{"compound": "β-Si3N4 (0001) facet functionalized with NH2 at 6.0/nm² and NH at 6.0/nm²", "system": "surface N atom (bonded to H and Si, and to Ga of the adsorbate; accepting an H bond from N, donating an H bond to N; level with the adsorbate-free surface's top heavy atom) beside the adsorbed product of the step N-H* + GaMe3 → N-GaMe2* + CH4, surface concentration Γ = 0.67 nm⁻²", "method": "HSE06 ΔSCF on r2SCAN+rVV10 geometries", "remark": "its lab check passed, but had no case like this; the product may have lower forms", "N 1s binding energy (referenced to the vacuum level of the adsorbate-free surface, calibrated to one measured line) [eV]": 400.96, "N 1s core-level shift with respect to the substrate line [eV]": 0.52}
{"compound": "0.25 ML O(hcp)/Ru(0001)-(2×2)", "system": "N atom (bonded to 3 Si) of intact adsorbed trisilylamine, surface concentration Γ = 0.99 nm⁻²", "method": "RPBE ΔSCF on r2SCAN+rVV10 geometries", "remark": "its lab check passed, but had no case like this; at best metastable, as a reacted form is lower", "N 1s binding energy (referenced to the Fermi level, calibrated to one measured line) [eV]": 397.92}
{"compound": "bare Cu(111) surface", "system": "N atom (bonded to 2 O) of intact adsorbed NO2, surface concentration Γ = 1.14 nm⁻²", "method": "r2SCAN ΔSCF on r2SCAN+rVV10 geometries", "N 1s binding energy (referenced to the Fermi level, calibrated to one measured line) [eV]": 400.57}
{"compound": "SiO2(101) (α-cristobalite, single SiOH: 4.9 nm⁻²)", "system": "N atom (in a molecule with no bond to the surface; bonded to 2 C; accepting an H bond from O) of intact adsorbed 1,2,4-triazole, surface concentration Γ = 0.61 nm⁻²", "method": "r2SCAN ΔSCF on r2SCAN+rVV10 geometries", "remark": "its lab check passed, but had no case like this", "N 1s binding energy (referenced to the vacuum level of the adsorbate-free surface, calibrated to one measured line) [eV]": 405.46}
{"compound": "bare, unpassivated amorphous InGaZnO4", "system": "N atom (bonded to 3 C and In) of intact adsorbed (3-dimethylaminopropyl)dimethylindium, surface concentration Γ = 0.86 nm⁻²", "method": "HSE06 ΔSCF on r2SCAN+rVV10 geometries", "remark": "its lab check passed, but had no case like this; one small patch, and a learned potential made the glass; partly dissociated, with a bond stretched by over 18%; at best metastable, as a reacted form is lower", "N 1s binding energy (referenced to the vacuum level of the adsorbate-free surface, calibrated to one measured line) [eV]": 406.77}
{"compound": "bare Ir(111)", "system": "N atom (in C4H13NSi2; bonded to H and 2 Si, and to Ir of the surface) of reacted SiMe3(NHSiMe3) (split into C4H13NSi2 (on Ir) and 2 × CH3 (on Ir)), coverage 0.98 per nm²", "method": "RPBE ΔSCF on r2SCAN+rVV10 geometries", "remark": "its lab check passed, but had no case like this; other products may be lower", "N 1s binding energy (referenced to the Fermi level, calibrated to one measured line) [eV]": 398.04}
{"compound": "bare Mo(110) surface", "system": "N atom (bonded to 2 C and Si, and to Mo of the surface) of intact adsorbed SiMe3(NEt2), surface concentration Γ = 0.89 nm⁻²", "method": "PBEsol ΔSCF on r2SCAN+rVV10 geometries", "remark": "its lab check passed, but had no case like this", "N 1s binding energy (referenced to the Fermi level, calibrated to one measured line) [eV]": 399.40}
{"compound": "o-Hf0.5Zr0.5O2 layer with TiN(111) contacts on both sides and a surplus of 5.6 O atoms per nm²", "system": "N atom (bonded to 5 Ti at 2.00 to 2.15 Å; 2.1 Å from the defect's centre; 1.1 Å into the electrode from the electrode's outer plane that the polarization points towards) (the lower in binding energy of 2 such) at a Ti vacancy (in the electrode's outer plane that the polarization points towards) in a stack", "method": "r2SCAN ΔSCF", "remark": "atoms' shifts narrowly missed their lab check; one small model of the interface; the oxide has a head-to-head domain wall", "N 1s binding energy relative to the Fermi level, calibrated to one measured line [eV]": 396.92, "shift in the nitrogen 1s binding energy from its average in the interior of the electrode in the structure without the defect [eV]": -0.05}
{"compound": "monoclinic HfO2(010) sandwiched between TiN(001) electrodes with an excess of 7.5 O atoms/nm²", "system": "N atom (bonded to 5 Ti at 1.98 to 2.42 Å; 0.3 Å into the electrode from the electrode's outer plane) in a stack", "method": "PBEsol ΔSCF on r2SCAN geometries", "remark": "atoms' shifts narrowly missed their lab check; one small model of the interface", "N 1s binding energy relative to the Fermi level, calibrated to one measured line [eV]": 396.40, "N 1s chemical shift from the mean binding energy in the electrode interior [eV]": -0.89, "initial-state shift ΔE_B of the N 1s level relative to its mean in the interior of the electrode [eV]": -0.88, "core-hole screening contribution to the N 1s binding energy shift from the average line position inside the electrode [eV]": -0.01}
{"compound": "amorphous HfO2 with 6.7 OH per nm²", "system": "N atom (bonded to 2 H and C, and to Hf of the surface) of intact adsorbed BuNH2, coverage 0.84 per nm²", "method": "PBEsol ΔSCF on r2SCAN+rVV10 geometries", "remark": "its lab check passed, but had no case like this; one small patch, and a learned potential made the glass", "N 1s binding energy (referenced to the vacuum level of the adsorbate-free surface, calibrated to one measured line) [eV]": 404.46}
{"compound": "bare Rh(111) surface", "system": "N atom (bonded to 3 H, and to Rh of the surface) of intact adsorbed NH3, surface concentration Γ = 1.01 nm⁻²", "method": "RPBE ΔSCF on r2SCAN+rVV10 geometries", "N 1s binding energy (referenced to the Fermi level, calibrated to one measured line) [eV]": 400.01}
{"compound": "monoclinic ZrO2(010) sandwiched between TiN(001) electrodes with an excess of 5.5 O atoms/nm²", "system": "N atom (bonded to 4 Ti at 1.98 to 2.18 Å; 2.2 Å from the defect's centre; in the electrode's outer plane) at a Ti vacancy (in the electrode's outer plane) in a stack", "method": "LAK ΔSCF on r2SCAN geometries", "remark": "atoms' shifts narrowly missed their lab check; one small model of the interface; includes a wider rearrangement of the stack; atoms move off their sites", "N 1s binding energy relative to the Fermi level, calibrated to one measured line [eV]": 395.91, "shift in the nitrogen 1s binding energy from its average in the interior of the electrode in the structure without the defect [eV]": -1.21}
{"compound": "GaN(10-10), with one F on each top Ga and one H on each top N", "system": "surface N atom (bonded to H and 3 Ga; donating an H bond to F; 1.6 Å below the surface's top heavy atom; one of 6 alike)", "method": "r2SCAN ΔSCF on r2SCAN+rVV10 geometries", "remark": "its lab check passed, but had no case like this", "N 1s XPS binding energy on the vacuum scale with single-line experimental calibration [eV]": 404.74, "N 1s core-level shift with respect to the substrate line [eV]": 1.02, "ΔBE_initial(N 1s) vs. substrate peak [eV]": 0.28, "final-state (screening) contribution to the N 1s binding energy shift from the substrate line [eV]": 0.74}
{"compound": "a-Al2O3 functionalized with OH at 7.2 groups/nm²", "system": "N atom (bonded to H, and to O and 2 Al of the surface) of intact adsorbed NH, surface concentration Γ = 0.90 nm⁻²", "method": "r2SCAN ΔSCF on r2SCAN+rVV10 geometries", "remark": "one small patch, and a learned potential made the glass; the surface is metastable, as it has a lower form; at best metastable, as a reacted form is lower; a bond of the surface opens", "N 1s binding energy (referenced to the vacuum level of the adsorbate-free surface, calibrated to one measured line) [eV]": 404.67}
{"compound": "bare AlN(10-10)", "system": "surface N atom (bonded to H and 3 Al; level with the adsorbate-free surface's top heavy atom) beside reacted H2 (split into H (on N) and H (on Al)), coverage 1.08 per nm²", "method": "HSE06 ΔSCF on r2SCAN+rVV10 geometries", "remark": "its lab check passed, but had no case like this; other products may be lower", "N 1s binding energy (referenced to the vacuum level of the adsorbate-free surface, calibrated to one measured line) [eV]": 402.71, "N 1s core-level shift with respect to the substrate line [eV]": 1.59}
{"compound": "Si(100)-(2×1):H,OH with one of each on every dimer and all OH along the same edge of the row", "system": "N atom (bonded to 2 C and Ta; N-C 1.45 Å, N-Ta 2.06 Å; one of 4 alike) of intact adsorbed Ta(NMe2)5, surface concentration Γ = 0.85 nm⁻²", "method": "r2SCAN ΔSCF on r2SCAN+rVV10 geometries", "remark": "its lab check passed, but had no case like this", "N 1s binding energy (referenced to the vacuum level of the adsorbate-free surface, calibrated to one measured line) [eV]": 401.95}
{"compound": "bare W(110) surface", "system": "N atom (bonded to 2 C, and to W of the surface) of intact adsorbed 1,2,4-triazole, surface concentration Γ = 0.88 nm⁻²", "method": "RPBE ΔSCF on r2SCAN+rVV10 geometries", "remark": "its lab check passed, but had no case like this", "N 1s binding energy (referenced to the Fermi level, calibrated to one measured line) [eV]": 398.21}
{"compound": "CoSi2(111) without adsorbates, its outer trilayer consisting of one Co plane between two Si planes", "system": "N atom (in C6H18N3Si; bonded to 2 C and Si, and to Si of the surface; one of 2 alike) of reacted SiH(NMe2)3 (split into C6H18N3Si (on Co and Si) and H (on Co)), surface concentration Γ = 0.91 nm⁻²", "method": "RPBE ΔSCF on r2SCAN+rVV10 geometries", "remark": "its lab check passed, but had no case like this; other products may be lower", "N 1s binding energy (referenced to the Fermi level, calibrated to one measured line) [eV]": 399.61}
{"compound": "bare TiN(100)", "system": "N atom (bonded to 2 C and Hf, and to Ti of the surface; N-C 1.46 to 1.47 Å, N-Hf 2.29 Å, N-surface Ti 2.28 Å; one of 2 alike) of intact adsorbed HfCp(NMe2)3, coverage 0.86 per nm²", "method": "r2SCAN ΔSCF on r2SCAN+rVV10 geometries", "remark": "its lab check passed, but had no case like this; the hole is probably overscreened in this small cell", "N 1s binding energy (referenced to the Fermi level, calibrated to one measured line) [eV]": 399.17, "N 1s core-level shift with respect to the substrate line [eV]": 1.95, "final-state (screening) contribution to the N 1s binding energy shift from the substrate line [eV]": 1.15}
{"compound": "bare θ-TaN(0001), ending in Ta", "method": "PBEsol ΔSCF on r2SCAN+rVV10 geometries", "remark": "its lab check passed, but had no case like this", "E_B(N 1s) in the bulk (interior line, E_F = 0, calibrated to one experimental peak) [eV]": 398.23}